OH-terminated amorphous SiO2 (4.1 OH nm⁻²), Si atom (in a molecule with no bond to the surface; bonded to N and 3 C) of intact adsorbed SiMe3(NMe2), adsorbed at a surface density of 0.69 × 10¹⁴ per cm² by HSE06 ΔSCF on r2SCAN+rVV10 geometries (remark: its lab check passed, but had no case like this; one small patch, and a learned potential made the glass; the surface is metastable, as it has a lower form) -> binding energy E_b of the silicon 2p3/2 level with respect to the vacuum level of the surface without adsorbates (calibrated to one measured line) 106.01 eV, Si 2p3/2 chemical shift referenced to the substrate's own Si 2p3/2 line -2.90 eV
reactant complex of the gas-phase protolysis MoOCl4 + (CH3)3CNH2 → MoO((CH3)3CNH)Cl3 + HCl, spin singlet by PW6B95-D3(BJ)//ωB97X-D3(BJ) (remark: not checked against measurements) -> H_rel (298 K, separated reactants as zero) -90.7 kJ/mol
bare Mo(110) substrate, ordered monolayer of the phosphonic acid C11H25O4P (R-PO(OH)2 → RPO3H* + ½ H2, R = 11-hydroxyundecyl), packing density 4.09 molecules/nm², 2 per supercell by rev-vdW-DF2 -> number of gauche defects in the chains 0 per cell, number of adsorbate–surface bonds averaged over the molecules 3 per molecule, average adsorbate–substrate bond length d(O–Mo) 2.29 Å
O vacancy holding two H in amorphous In-Ga-Zn oxide (In:Ga:Zn = 2:1:2), 7 sites able to capture electrons sampled, E_F − E_CBM = 0 by DFT (r2SCAN) (remark: a learned potential made the glass; not checked against measurements) -> percentage of sites favoring the +2 charge state energetically 100 %
HCN* → CH* + N* over Ru(0001) with a CH precoverage of 9.8 per nm², lateral cell area: 1.02 nm² by RPBE//rev-vdW-DF2 -> barrier height from the adsorbed reactant to the transition state 0.87 eV, reverse barrier referenced to the products adsorbed separately 1.45 eV, coverage-induced shift of the transition-state energy from its clean-surface value, both relative to the gas phase 0.91 eV
bare (-111) surface of monoclinic HfO2, C atom (in C9H24HfN3; bonded to 3 H and C; C-C 1.52 Å) of the adsorbed product of the step Hf(NEtMe)4 → Hf(NEtMe)3* + NEtMe*, adsorbed at a surface density of 0.76 × 10¹⁴ per cm² by r2SCAN ΔSCF on r2SCAN+rVV10 geometries (remark: not checked against measurements; the product may have lower forms) -> C 1s BE shift referenced to C attached to 3 H and one C in TEMAHf vapor 0.06 eV, initial-state part of the C 1s shift (relative to C bonded to 3 H and C in gaseous Hf(NEtMe)4) 1.36 eV, final-state (screening) part of the C 1s shift (relative to C bonded to 3 H and C in gaseous Hf(NEtMe)4) -1.30 eV
surface reaction CHCHC(a) → C2H2(a) + C(a) over Al-terminated CuAl2(001) (θ phase) by harmonic transition-state theory on r2SCAN+rVV10//rev-vdW-DF2 (remark: the same calculation in rev-vdW-DF2 missed its lab check on barriers) -> log10 k_fwd (s⁻¹) at 200 °C 2.2, log10 k_fwd (s⁻¹) at 300 °C 4.0, log10 k_fwd (s⁻¹) at 400 °C 5.3, log10 of the backward rate constant in site⁻¹ s⁻¹ at 300 °C and unit coverages 7.1
ZrO2, tetragonal, S.G. P42/nmc, epitaxial constraint: polar phase (101), biaxial strain -1%, orientation chosen by lowest energy for this phase by DFT (r2SCAN) (remark: not checked against measurements) -> minimum pseudocubic lattice parameter 5.021 Å, length of the middle pseudocubic axis 5.108 Å, longest cell edge in the pseudocubic setting 5.236 Å
sinoite (disilicon dinitride oxide), N-H pair (N_O–H_i), charge +1, spin 1/2, about Cs symmetry, nucleus: Si with 1 O at 1.62 Å and 3 N at 1.71 to 1.74 Å, 3.64 Å from the atom with the most spin, mean of 2 alike by r2SCAN on HSE06 geometries (remark: the isotropic part lacks core polarization) -> isotropic hyperfine constant a(²⁹Si) 6.41 MHz, ²⁹Si dipolar hyperfine coupling T (A∥ = a_iso + 2T) -0.12 MHz
short-circuited Mo(110)/Pca2_1-Hf0.5Zr0.5O2(001)/Mo(110) heterostructure, t = 8 cation layers, ordered alloy, bcc Mo strained to film, monodomain, abrupt interfaces, P = 0 for cubic fluorite, +1/2 F per outermost cation at top interface, P up (toward top) by r2SCAN+rVV10 (remark: not checked against measurements) -> bulk-normalized out-of-plane polarization at the film's midplane 104 %
CH3C_ads → CH2C_ads + H_ads on silicon-terminated NiSi2(111) by harmonic transition-state theory on rev-vdW-DF2 (remark: this method missed its lab check on barriers) -> log10 k_fwd (s⁻¹) at 200 °C 4.0, log10 k_fwd (s⁻¹) at 300 °C 5.6, log10 k_fwd (s⁻¹) at 400 °C 6.7, log10 of the backward rate constant in site⁻¹ s⁻¹ at 300 °C and unit coverages 5.0
H-substituted ZnO (P63mc, O-site dopant fraction 2.08%, dopant density 8.8×10²⁰ cm⁻³), neutral dopants in a periodic supercell, lattice constants fixed at the undoped r2SCAN values, 3m site symmetry, without SOC by LAK on r2SCAN geometries (remark: not checked against measurements; another form is close in energy, and other methods may prefer it) -> E_F − E_C (rigid-band approximation, undoped host at the same electron concentration) 1.024 eV, rigid-band DOS at E_F of the host at the same n-type carrier concentration 1.7e+21 per eV per cm³
clean GaAs(110), surface As atom (bonded to 3 Ga, and to Hf of the adsorbate; 0.2 Å below the adsorbate-free surface's top heavy atom; one of 2 alike) beside intact adsorbed HfCl4, adsorbed at a surface density of 0.74 × 10¹⁴ per cm² by r2SCAN on r2SCAN+rVV10 geometries -> ground-state QTAIM charge of As -0.79 e, Bader atomic charge q(As) in the core-hole final state, hole charge counted -0.80 e
rock-salt AlN doped with 4.17 at.% Sc (cation basis), relaxed lattice parameters and positions (zero stress), one Al46Sc2N48 SQS, no configurational averaging by HSE06 on r2SCAN+rVV10 geometries (remark: not checked against measurements) -> E_VBM − E_VBM(wurtzite), aligned at the anions 0.95 eV, CBO with respect to the wurtzite phase (anion-aligned, positive if higher than in wurtzite) 0.35 eV
amorphous Ga-Zn oxide (Ga:Zn = 1:5), Zn atom (bonded to 5 O; 3.81 Å from the defect) at an O vacancy holding one H (charge -1; as H on metal; the missing O was bonded to 4 Zn; nearest metals Zn at 1.4 Å, Zn at 1.6 Å, Zn at 1.8 Å, Zn at 2.2 Å and Zn at 3.6 Å) by LAK on r2SCAN geometries (remark: such values missed their lab check; a learned potential made the glass; metals trap two of the electrons, and in HSE06 such forms are almost never as stable as charge +1) -> ⁶⁷Zn quadrupolar coupling constant C_Q -12.5 MHz
homogeneous gas reaction in which Ga(C2H5)3 and SiH2Cl2 swap ligands to yield Ga(C2H5)2Cl and SiH2ClCH2CH3 by transition-state theory with Eckart tunneling on PW6B95-D3(BJ)//ωB97X-D3(BJ) (remark: not checked against measurements) -> log10 of the bimolecular rate constant in cm³/(molecule·s) at 100 °C (high-pressure limit) -26.2, log10 of the bimolecular rate constant in cm³/(molecule·s) at 200 °C (high-pressure limit) -24.0, log10 of the bimolecular rate constant in cm³/(molecule·s) at 300 °C (high-pressure limit) -22.5, log10 of the bimolecular rate constant in cm³/(molecule·s) at 400 °C (high-pressure limit) -21.4
gas-phase oxidative addition Ir(MeCp) + CH4 → IrH(MeCp)(CH3) by PBE0-D3(BJ)//ωB97X-D3(BJ) (remark: the same calculation in ωB97M-V missed its lab check on activation energies; a lower saddle may exist; one step's saddle wasn't found in DFT; strong spin-orbit coupling is left out) -> enthalpy of the singlet transition state for step 2 of 2 relative to the separated reactants at 298 K -45.7 kJ/mol
Al8Mo3 (space group C2/m, no. 12), Mo-site vacancy, Mo at 4i, cell angle β = 101° by RPBE + dilute-defect thermodynamics (remark: not checked against measurements) -> low-T effective defect formation energy, E_f^eff, for the on-stoichiometry crystal 1.80 eV
clean copper (111) surface, reaction C4H10O3P* → C4H9* + HO3P* at a full inhibitor layer of butylphosphonic acid (bound by BuPO3H2 → PC4H10O3* + ½ H2; 5.4 per nm²), slab cell with a surface area of 1.48 nm² by transition-state theory on r2SCAN+rVV10 (remark: this method missed its lab check on layers' densities and losses; a higher saddle may lie on the way; a surface atom is also pulled from its site; faster ways of decomposing weren't searched; other bonds change too; the product can fall back, so it assumes a further step that takes 1 s; the products may lie far above their lowest places; with estimated vibrations) -> log10(net TOF / s⁻¹) at 150 °C, without competing reactions -32.6, log10(net TOF / s⁻¹) at 250 °C, without competing reactions -26.3, log10(net TOF / s⁻¹) at 350 °C, without competing reactions -22.1, log10(net TOF / s⁻¹) at 450 °C, without competing reactions -19.1
GaN (wurtzite), Ca content 25% and Ta content 12.5% of cation sites, relaxed lattice parameters and positions (zero stress), one Ga30Ca12Ta6N48 SQS, no configurational averaging by DFT (r2SCAN) (remark: not checked against measurements; functionals disagree widely) -> thickness-mode electromechanical coupling coefficient kt² 0.0 %
InGaZnO4 quenched into the amorphous state at 270 K ps⁻¹, 11 O atoms (those within 4 Å of the defect) at an O vacancy (charge +2; the missing O was bonded to 1 In and 2 Zn; nearest metals Zn at 2.6 Å, Zn at 2.7 Å, In at 3.1 Å, Zn at 3.5 Å and Ga at 3.6 Å) by DFT (r2SCAN) (remark: not checked against measurements; a learned potential made the glass; includes a lasting rearrangement of the glass; without the cell's charged background, about 0.2 eV higher per unit of positive charge) -> mean O 1s binding energy shift in the initial-state approximation, relative to the same atoms without the defect 0.15 eV
amorphous InGaO_x (In/Ga = 1/5), O atom (bonded to 3 Ga; 2.96 Å from the defect) at interstitial H (charge -1; as a hydroxyl; nearest metals Ga at 2.5 Å, Ga at 2.5 Å, Ga at 2.7 Å, Ga at 3.0 Å and Ga at 3.1 Å) by DFT (r2SCAN) (remark: such values missed their lab check; a learned potential made the glass; metals trap two of the electrons, and in HSE06 such forms are almost never as stable as charge +1; includes a lasting rearrangement of the glass; the sign means little, as η is near 1) -> ¹⁷O quadrupole coupling constant (C_Q) -4.13 MHz, asymmetry η_Q of the quadrupole coupling tensor 0.95
one Ta atom on unsupported monolayer h-BN with a four-atom pore (one N and its three neighbours missing) by rev-vdW-DF2 on r2SCAN+rVV10 geometries (remark: the same calculation in r2SCAN+rVV10 missed its lab check) -> binding energy at the global-minimum site with respect to the free atom, positive if bound 12.97 eV, relative energy of the deepest site (zero: adatom on pristine sheet) -12.30 eV
silicon-rich hydrogenated amorphous silicon nitride (SiN:H) with 13% H (modelled as Si52N56H16), one H2O molecule, at one cell's bottleneck, in a ring of 8 Si and 6 N atoms, centred 1.73 Å from the nearest atom of the undisturbed glass, closest contact H to H 1.19 Å by r2SCAN on r2SCAN+rVV10 geometries (remark: not checked against measurements; the glass is a bond-switching model; for the intact gas, which may also react with the glass) -> overall permeation barrier along the optimal minimum-energy path (MEP) through the glass, referenced to the isolated gas species 4.43 eV, migration energy E_m (deepest site to the peak of the lowest-barrier path across the glass) 4.82 eV